First-principles data

With r2SCAN, we obtain for Mo (Im-3m) (under a constant hydrostatic pressure of 8 GPa, in tension along [111], other stresses relaxed, stress and strain counted from the hydrostatic state) a volume change (at 15% tensile strain) of 5.2 %, a volume change (at 17.5% tensile strain) of 6.2 %, a volume change (at 20% tensile strain) of 7.1 %, a volume change (at 22.5% tensile strain) of 8.0 %, a volume change (at 25% tensile strain) of 8.7 % and a volume change (at 27.5% tensile strain) of 9.1 %.

With HSE06 on r2SCAN geometries, we obtain for an O atom (neighbours Ga at 1.94 Å (which has 3 O), Zn at 1.95 Å (4 O), In at 2.04 Å (5 O); 2.61 Å from the defect) at an O vacancy holding one H (charge -1; as H on metal; the missing O was bonded to 2 Ga and 1 Zn; nearest metals Ga at 1.4 Å, Ga at 1.4 Å, Zn at 1.9 Å, Ga at 3.8 Å and In at 3.8 Å) in low-density a-InGaZnO4 model with ρ = 5.24 g·cm⁻³ (remark: such values missed their lab check; a learned potential made the glass; metals trap two of the electrons, and in HSE06 such forms are almost never as stable as charge +1) a quadrupole coupling C_Q of ¹⁷O of 5.59 MHz and a field-gradient asymmetry η of 0.56.

Calculations on the gas-phase reaction SiMe3(OSiH3) → SiMe3 + OSiH3 with PBE0-D3(BJ) (remark: not checked against measurements) yield a bond dissociation enthalpy at 298 K of 541.2 kJ/mol and a reaction entropy at 298 K and 1 bar of 163 J/(mol K).

Calculations on NH3 adsorbed on Ru(10-11) (0.93 nm² cell) with r2SCAN+rVV10//rev-vdW-DF2 (remark: at best metastable in rev-vdW-DF2) yield a mean adsorption energy per adsorbate (negative if bound) (7.6 per nm²) of -0.76 eV.

With HSE06 on r2SCAN+rVV10 geometries, we obtain for non-polar orthorhombic Hf0.5Zr0.5O2 (space group Pbcn) (clamped to the polar phase's (111) plane at +3% biaxial strain, in its own lowest orientation, one quasi-random Hf16Zr16O64 cell) (remark: not checked against measurements) an energy relative to the polar Pca21 film of -7.0 meV per formula unit.

With LAK on r2SCAN geometries, we obtain for an In atom (bonded to 6 O; 2.63 Å from the defect) at interstitial H (charge -1; as a hydroxyl; nearest metals Zn at 2.5 Å, In at 2.6 Å, In at 2.6 Å, Zn at 2.9 Å and Ga at 3.0 Å) in amorphous In-Ga-Zn oxide (In:Ga:Zn = 2:2:1) (remark: such values missed their lab check, which had only other elements; a learned potential made the glass; metals trap two of the electrons, and in HSE06 such forms are almost never as stable as charge +1; includes a lasting rearrangement of the glass) a quadrupole coupling C_Q of ¹¹⁵In of -170 MHz.

Calculations on a surface O atom (bonded to 2 Al, and to Si of the adsorbate; 0.1 Å above the adsorbate-free surface's top heavy atom; one of 2 alike) beside the adsorbed product of the step O-H* + O-SiHCl2* → (O)2SiHCl* + HCl (earlier: SiHCl3 binds at O-H and loses Cl as HCl) on hydroxylated α-Al2O3(0001), with 15.3 bridging OH per nm² (coverage 0.73 per nm²) with HSE06 ΔSCF on r2SCAN+rVV10 geometries (remark: its lab check passed, but had no case like this; the product may have lower forms) yield a core-level O 1s binding energy (from the vacuum level of the adsorbate-free surface, calibrated to one measured line) of 534.91 eV and a core-level O 1s binding-energy shift (relative to the substrate's own line) of 0.75 eV.

Calculations on the complex formed by a hydrogen interstitial defect and a vacant gallium site in hexagonal gallium nitride (charge 0, spin 1, about Cs symmetry, nucleus: N with 3 Ga at 1.93 to 1.94 Å, with the most spin, mean of 2 alike) with HSE06 yield a principal ¹⁴N hyperfine value (smallest in size) of -1.40 MHz, a principal ¹⁴N hyperfine value (middle in size) of -1.58 MHz, a principal ¹⁴N hyperfine value (largest in size) of 55.0 MHz and a core-polarization part of the isotropic ¹⁴N hyperfine coupling of -19.2 MHz.

Calculations on dichlorobis(cyclopentadienyl)hafnium adsorbed on a full inhibitor layer of butanethiol (bound by BuSH + OH* → C4H9S* + H2O; 3.3 per nm²), less one molecule per cell, on a-HfO2 (6.7 OH/nm²) (1.19 nm² cell, gas at 10 Pa) with transition-state theory on optB88-vdW//r2SCAN+rVV10 (remark: not checked against measurements; one patch of a glass that a learned potential made; with estimated vibrations) yield a log10 of the equilibrium fractional coverage by the intact molecule, ignoring reactions (250 °C) of -4.4.

With ωB97M-V//ωB97X-D3(BJ), we obtain for dissociative electron attachment to gas-phase CF2ClBr yielding CF2Cl⁻ + Br (remark: not checked against measurements) a thermochemical threshold energy at 0 K of 0.66 eV.

Calculations on orthorhombic Hf0.5Zr0.5O2 (Pbcn, nonpolar) doped with 3.12 cation% Al and 1.56 anion% F (stress-free, one quasi-random Zr16Hf15AlO63F cell) with r2SCAN (remark: not checked against measurements) yield a shortest edge of the pseudocubic cell of 4.936 Å, a middle edge of the pseudocubic cell of 5.212 Å and a longest edge of the pseudocubic cell of 5.715 Å.

With ωB97X-D3(BJ), we obtain for gaseous MoF2Cl3⁺ (singlet, cation of: trichlorodifluoromolybdenum) a zero-point energy of 0.264 eV, a lowest harmonic wavenumber of 80 cm-1 and a highest harmonic wavenumber of 768 cm-1.